TiIr in Cmcm; r2SCAN+rVV10; D(E) averaged from about 0.2 eV below to about 0.2 eV above E_F 0.768 states/eV per atom; relative total energy (Cmmm phase taken as zero) 7.22 meV atom⁻¹
Co1 Pd7 in Fm-3m, #225; HSE06; E_form -0.21 eV/atom
Cs2CdSnCl6 in Fm-3m; BEEF-vdW; bulk modulus K 25 GPa
Al2 Ge1 Mg1 N4 in I-42m, #121; PBEsol (remark: without LO-TO splitting); maximum zone-center phonon frequency (no LO-TO splitting) 715 cm^-1
Al2 As2 In1 N1 in P3m1, #156, (0001)-plane biaxial strain: -1%; r²SCAN; lattice constant a 3.820 Å; lattice constant c 9.417 Å; volumetric mass density 4.641 g/cm^3; mean NN distance 2.201 Å; shortest In–neighbor distance in the first coordination shell 2.296 Å; first-shell In bond distance (max.) 2.296 Å
ordered Hf0.25Zr0.75Al in Cm, #8; HSEsol; D(E) averaged from about 0.2 eV below to about 0.2 eV above E_F 0.441 states/eV per atom
O4 V1 Zn2 in C2/m, #12; HSE06; magnetization M 0.14 μB/atom
ordered Mg0.5Cd0.5Se0.5Te0.5 in R3m, #160; BEEF-vdW; m_h* (harmonic average over directions) 0.274 m₀
YCoSi in P4/nmm; PET-OMat-S (machine-learned potential); lowest optical phonon frequency at Γ (imaginary shown as negative) 135.2 cm^-1
Ga2 N3 Sc1 in Cmc21, #36; DD-r2SCANH; calculated direct gap E_g,dir 4.139 eV
NiB in Pnma; TM; D(E) averaged from about 0.2 eV below to about 0.2 eV above E_F 0.385 states/eV per atom; relative total energy (Cmcm phase taken as zero) 8.23 meV atom⁻¹
B4 Ti1 V1 in P6/mmm, #191, periodic 2/2 multilayer; OFR2; D(E) averaged from about 0.4 eV below to about 0.4 eV above E_F 0.285 states/eV per atom
Ag2ZnPbTe4 in I-4; PBEsol; D(E) averaged from about 0.2 eV below to about 0.2 eV above E_F 0.226 states/eV per atom; shear modulus (VRH average) 13.01 GPa; VRH Young's modulus 35.57 GPa; elastic modulus C11 55.31 GPa; elastic modulus C12 40.62 GPa; elastic modulus C13 39.13 GPa
CuAg in Pmmn; r2SCAN-L; D(E) averaged from about 0.2 eV below to about 0.2 eV above E_F 0.319 states/eV per atom; mean Fermi velocity ⟨v_F⟩ 10.37 10⁵ m/s
Mg2SiO4 (magnesium orthosilicate) in Cmc21, #36; PBEsol; E_form -2.72 eV/atom [expt.: Mg2SiO4 (forsterite, Pnma): formation enthalpy -2174.4 kJ/mol (298 K, assessed for consistency with phase equilibria)]
Co2 Ni3 Rh1 Zn6 in Immm, #71; HSE06; D(E) averaged from about 0.4 eV below to about 0.4 eV above E_F 0.335 states/eV per atom
Mg2Pb3S3Se2 in R-3m; PET-MAD-S 1.6 (machine-learned potential); E_form -1.01 eV/atom
As1 Au2 in Immm, #71; LDA; calculated band gap 0.00 eV
F6 Ir1 Sn1 in R-3, #148; PBEsol; shear modulus (VRH average) 12.97 GPa; VRH Young's modulus 31.20 GPa; elastic modulus C11 29.71 GPa; elastic modulus C12 1.83 GPa; elastic modulus C13 17.42 GPa; elastic modulus C33 41.75 GPa
Hg3S2Te in I-4m2; Stillinger-Weber (force field) (remark: without LO-TO splitting); maximum zone-center phonon frequency (no LO-TO splitting) 341 cm^-1
ordered Lu2Si0.5Ge1.5O7 in R-3m, #166; HSE06; calculated band gap 5.56 eV
hexagonal cadmium selenide, uniaxial [1-100] strain of +1%; MACE-MPA-0+D3(BJ) (machine-learned potential); energy relative to the unstrained structure 0.294 meV atom⁻¹; σ (uniaxial, tension positive) 0.329 GPa
HfNbN in Pmn21; PBEsol; E_form -1.22 eV/atom
Pd2CuSn2 in P-3m1; HISS+SOC; D(E) averaged from about 0.2 eV below to about 0.2 eV above E_F 0.236 states/eV per atom
CrB-type SrSi in Cmcm; PET-OMAD-S (machine-learned potential); bulk modulus K 43 GPa
Ca1 Te6 Zn5 in P-31m, #162; HSE06; E_form -0.48 eV/atom
Fe2 Pd3 Zn1 in P4/mmm, #123; AM05; calculated band gap 0.00 eV
Pt1 S3 Sn1 Te1 in P3m1, #156; HSE06+D3(BJ); bulk modulus K 50 GPa
Al5N2P3 in R3m, -2.4% uniaxial strain along [11-20]; PBEsol; volume 15.9 A^3/atom
N4 Ta1 Ti2 Zr1 in I4/mmm, #139, same cell size and shape as Ti2TaNbN4; PBEsol; mean NN distance 2.134 Å; ⟨d⟩ from the Zr site to its 6 NNs 2.161 Å
La1 Sn2 Zn1 in P4/nmm, #129; HISS (remark: without LO-TO splitting); maximum zone-center phonon frequency (no LO-TO splitting) 174 cm^-1
ordered BaSr0.5Ca0.5Sb in P-4m2, #115; HSE06 (remark: without LO-TO splitting); maximum zone-center phonon frequency (no LO-TO splitting) 173 cm^-1